Si/Ce co-substituted Pca2₁ HfO2 (Si on 3.12% of cation sites, Ce on 3.12% of cation sites), stress-free, one quasi-random Hf30SiCeO64 cell, single domain, axis 1 the long one and 3 along the polarization as counted from fluorite by r2SCAN+rVV10 (remark: not checked against measurements; uncertain, as one strain is very soft) => 33 component of the piezoelectric strain tensor d -2.3 pm/V, 31 component of the piezoelectric strain tensor d -4.2 pm/V, 32 component of the piezoelectric strain tensor d -1.6 pm/V, 15 component of the piezoelectric strain tensor d -4.2 pm/V, 24 component of the piezoelectric strain tensor d 8.2 pm/V
Ba/Mo co-substituted Pca2₁ HfO2 (Ba on 3.12% of cation sites, Mo on 3.12% of cation sites), stress-free, one quasi-random Hf30BaMoO64 cell, single domain, axis 1 the long one and 3 along the polarization as counted from fluorite by r²SCAN (remark: not checked against measurements; uncertain, as one strain is very soft; functionals disagree widely) => 33 component of the piezoelectric strain tensor d -2.2 pm/V
polar orthorhombic (Pca21) Hf0.5Zr0.5O2 with Ba on 6.25% of the cation sites and Nb on 12.5% of the cation sites, stress-free, one quasi-random Hf13Zr13Nb4Ba2O64 cell, single domain, axis 1 the long one and 3 along the polarization as counted from fluorite by DFT-LDA (remark: not checked against measurements) => 33 component of the piezoelectric strain tensor d -2.2 pm/V, 31 component of the piezoelectric strain tensor d -2.4 pm/V, 32 component of the piezoelectric strain tensor d -4.0 pm/V, 15 component of the piezoelectric strain tensor d -2.6 pm/V, 24 component of the piezoelectric strain tensor d 8.2 pm/V, effective thin-film piezoelectric constant d33,f, clamped in plane, along c -4.53 pm/V
wurtzite Zn0.67Mg0.33O doped with 16.7% Sr on the cation sites, stress-free, one quasi-random Zn24Mg16Sr8O48 cell, single domain by HSE (remark: the same calculation in r2SCAN+rVV10 missed its lab check) => 33 component of the piezoelectric strain tensor d 19.1 pm/V, 31 component of the piezoelectric strain tensor d -8.2 pm/V, 15 component of the piezoelectric strain tensor d -12.0 pm/V, effective thin-film piezoelectric constant d33,f, clamped in plane, along c 9.83 pm/V
Mg/Ta co-substituted Pca2₁ Hf0.5Zr0.5O2 (Mg on 6.25% of cation sites, Ta on 12.5% of cation sites), stress-free, one quasi-random Hf13Zr13Ta4Mg2O64 cell, single domain, axis 1 the long one and 3 along the polarization as counted from fluorite by r2SCAN+rVV10 (remark: not checked against measurements) => 33 component of the piezoelectric strain tensor d -2.3 pm/V, 31 component of the piezoelectric strain tensor d -4.3 pm/V, 32 component of the piezoelectric strain tensor d -2.1 pm/V, 15 component of the piezoelectric strain tensor d -3.2 pm/V, 24 component of the piezoelectric strain tensor d 7.5 pm/V, effective thin-film piezoelectric constant d33,f, clamped in plane, along c -4.10 pm/V
Ga/P co-substituted Pca2₁ Hf0.5Zr0.5O2 (Ga on 6.25% of cation sites, P on 6.25% of cation sites), stress-free, one quasi-random Hf14Zr14Ga2P2O64 cell, single domain, axis 1 the long one and 3 along the polarization as counted from fluorite by GGA-PBEsol (remark: not checked against measurements; functionals disagree widely) => 33 component of the piezoelectric strain tensor d 0.7 pm/V, effective thin-film piezoelectric constant d33,f, clamped in plane, along c -1.80 pm/V
Al/H co-substituted polar orthorhombic ZrO2, Al at 6.25% of the cation sublattice and H at 3.12% of the anion sublattice, stress-free, one quasi-random Zr30Al2O62H2 cell, single domain, axis 1 the long one and 3 along the polarization as counted from fluorite by r²SCAN (remark: not checked against measurements) => 33 component of the piezoelectric strain tensor d -3.1 pm/V, 31 component of the piezoelectric strain tensor d -3.7 pm/V, 32 component of the piezoelectric strain tensor d -2.6 pm/V, 15 component of the piezoelectric strain tensor d -4.2 pm/V, 24 component of the piezoelectric strain tensor d 9.1 pm/V, effective thin-film piezoelectric constant d33,f, clamped in plane, along c -4.95 pm/V
w-ZnO with 4.17% Y and 2.08% compensating vacancies on the cation sublattice, stress-free, one quasi-random Zn45Y2O48 cell, single domain by r²SCAN (remark: the same calculation in r2SCAN+rVV10 missed its lab check) => 33 component of the piezoelectric strain tensor d 12.2 pm/V, 31 component of the piezoelectric strain tensor d -5.7 pm/V, 15 component of the piezoelectric strain tensor d -11.9 pm/V, effective thin-film piezoelectric constant d33,f, clamped in plane, along c 6.54 pm/V
wurtzite ZnS doped with 25% Mg on the cation sites, stress-free, one quasi-random Zn36Mg12S48 cell, single domain by r2SCAN+rVV10 (remark: not checked against measurements) => 33 component of the piezoelectric strain tensor d 4.1 pm/V, 31 component of the piezoelectric strain tensor d -2.3 pm/V, 15 component of the piezoelectric strain tensor d -6.3 pm/V, effective thin-film piezoelectric constant d33,f, clamped in plane, along c 2.51 pm/V
polar orthorhombic (Pca21) ZrO2 with Y on 6.25% of the cation sites and V on 6.25% of the cation sites, stress-free, one quasi-random Zr28Y2V2O64 cell, single domain, axis 1 the long one and 3 along the polarization as counted from fluorite by DFT-LDA (remark: not checked against measurements; uncertain, as one strain is very soft; functionals disagree widely) => 33 component of the piezoelectric strain tensor d -3.3 pm/V
Sc/H co-substituted polar orthorhombic ZrO2, Sc at 3.12% of the cation sublattice and H at 1.56% of the anion sublattice, stress-free, one quasi-random Zr31ScO63H cell, single domain, axis 1 the long one and 3 along the polarization as counted from fluorite by r2SCAN+rVV10 (remark: not checked against measurements) => 33 component of the piezoelectric strain tensor d -2.4 pm/V, 31 component of the piezoelectric strain tensor d -2.3 pm/V, 32 component of the piezoelectric strain tensor d -3.1 pm/V, 15 component of the piezoelectric strain tensor d -2.8 pm/V, 24 component of the piezoelectric strain tensor d 8.0 pm/V, effective thin-film piezoelectric constant d33,f, clamped in plane, along c -4.17 pm/V
polar orthorhombic (Pca2_1) Hf0.5Zr0.5O2, La on 6.25% of cation sites, Gd on 6.25% of cation sites, compensating O vacancies on 3.12% of O sites, stress-free, one quasi-random Hf14Zr14La2Gd2O62 cell, single domain, axis 1 the long one and 3 along the polarization as counted from fluorite by HSE (remark: not checked against measurements) => 33 component of the piezoelectric strain tensor d -0.9 pm/V, 31 component of the piezoelectric strain tensor d -1.4 pm/V, 32 component of the piezoelectric strain tensor d -1.9 pm/V, 15 component of the piezoelectric strain tensor d 1.2 pm/V, 24 component of the piezoelectric strain tensor d 7.9 pm/V, effective thin-film piezoelectric constant d33,f, clamped in plane, along c -1.91 pm/V